Computed values

Within PBEsol, a (110)-oriented RbLiZnO2 surface (space group C2/m) (thickness t = 12.7 Å) is found to have a specific surface energy of 0.84 J m-2.
a (001)-oriented Sc2CoSiGe surface (space group C2/m) (thickness t = 8.3 Å) was studied in r²SCAN+rVV10, where its specific surface energy equals 1.50 J m-2.
a (010)-oriented Sn5BiSe6 surface (space group C2/m) (thickness t = 12.4 Å) was studied in HSE12 (remark: doubtful: it includes the strain energy of another functional's geometry), where its specific surface energy equals 0.17 J m-2.
Within LDA, a (100)-oriented Hf2CuGa2 surface (space group P4/mbm) (thickness t = 6.3 Å) (remark: doubtful: it includes the strain energy of another functional's geometry) is found to have a specific surface energy of 2.30 J m-2.